First-principles data

Mg₂CdZnTe₄ (space group #6) by LDA => calculated minimum direct band gap 1.119 eV
KCu2VSe4 (space group Ama2), -3% biaxial strain in the (100) plane, other dimensions held by PBEsol (remark: doubtful) => harmonic mean of the directional hole effective masses 0.860 m_0
2H-SiGe by r2SCAN => a 3.904 Å, c 6.453 Å, volumetric mass density 3.928 g/cm3, ⟨d_NN⟩ 2.396 Å
TaNb₃O₈ (space group #65), under uniaxial strain of -0.5% in the [001] direction by SevenNet-0 (machine-learned potential) => strain energy E_s 0.119 meV atom⁻¹, uniaxial stress (+ tensile, − compressive) -0.639 GPa